Simulation summary

r2SCAN run on sillimanite (Al2SiO5) finished: G = 94 GPa, E-modulus = 239 GPa [observed: shear modulus 92.86 GPa (sillimanite, single crystal, isotropic average), Young's modulus 235.9 GPa (sillimanite)]
r2SCAN run on monoclinic YTiO3F (C2/m) finished: G = 43 GPa, E-modulus = 111 GPa
r2SCAN run on Sc4SiS2 (Cmc21) finished: G = 47 GPa, E-modulus = 119 GPa
r2SCAN run on ZrB12 (Fm-3m) finished: G = 218 GPa, E-modulus = 502 GPa
r²SCAN+rVV10 run on monoclinic Hg2ZnSe3 (Cc) finished: G = 17 GPa, E-modulus = 47 GPa
r2SCAN run on Tc5Si3 (I4/mcm) finished: G = 113 GPa, E-modulus = 298 GPa
r2SCAN run on Na2In2GeS6 (Cc) finished: G = 11 GPa, E-modulus = 28 GPa
PBEsol run on orthorhombic CaCuIn2 (Cmcm) finished: G = 36 GPa, E-modulus = 91 GPa
r²SCAN+rVV10 run on BaMgTe2 (Pnma) finished: G = 16 GPa, E-modulus = 41 GPa
r2SCAN run on RbCuPdSe5 (P21/m) finished: G = 14 GPa, E-modulus = 35 GPa
PBEsol run on Y4Pd3Al16 (P4/mmm) finished: G = 61 GPa, E-modulus = 151 GPa
r2SCAN run on orthorhombic ScAg3 (Pmmn) finished: G = 36 GPa, E-modulus = 97 GPa
r2SCAN run on RuIrO4 (Cmmm) finished: G = 108 GPa, E-modulus = 288 GPa
r2SCAN run on MnFe2Ga3 (Cmmm) finished: G = 66 GPa, E-modulus = 169 GPa
r²SCAN+rVV10 run on monoclinic CuGeSiP3 (Cm) finished: G = 60 GPa, E-modulus = 150 GPa
r2SCAN run on triclinic CaRuO4 (P-1) finished: G = 40 GPa, E-modulus = 105 GPa
r²SCAN+rVV10 run on rhombohedral ordered ZnTe0.25Se0.75 (R3m) finished: G = 28 GPa, E-modulus = 74 GPa
r²SCAN+U run on orthorhombic MgCoPt6O12 (Pmmm) finished: G = 80 GPa, E-modulus = 213 GPa
r²SCAN+rVV10 run on tetragonal Sc4GeTe4 (P41) finished: G = 36 GPa, E-modulus = 89 GPa
r2SCAN run on α-NiMoO4 finished: G = 54 GPa, E-modulus = 143 GPa
r2SCAN run on CdHfN2 (P3m1) finished: G = 64 GPa, E-modulus = 171 GPa
r²SCAN+rVV10 run on rhombohedral ScSbSe3 (R3m) finished: G = 23 GPa, E-modulus = 58 GPa
r2SCAN run on Sr2YCu3O7 (Pmmm) finished: G = 62 GPa, E-modulus = 161 GPa
r2SCAN run on SrYCu10 (Pmmm) finished: G = 41 GPa, E-modulus = 109 GPa
r²SCAN+rVV10 run on WSeS (Pnma) finished: G = 39 GPa, E-modulus = 94 GPa
r2SCAN run on orthorhombic Ca3SnH2 (Cmcm) finished: G = 28 GPa, E-modulus = 67 GPa
r2SCAN run on Th2Tl (I4/mcm) finished: G = 28 GPa, E-modulus = 74 GPa
r2SCAN run on rhombohedral Ho2Fe17C3 (R-3m) finished: G = 82 GPa, E-modulus = 210 GPa
r2SCAN run on Sc3ZnO (Pm-3m) finished: G = 83 GPa, E-modulus = 199 GPa
r2SCAN run on orthorhombic HgTl5Te2 (Pbam) finished: G = 10 GPa, E-modulus = 26 GPa
r2SCAN run on Tl3AsSe4 (Pnma) finished: G = 6 GPa, E-modulus = 17 GPa
r2SCAN run on monoclinic MgP4 (P21/c) finished: G = 42 GPa, E-modulus = 103 GPa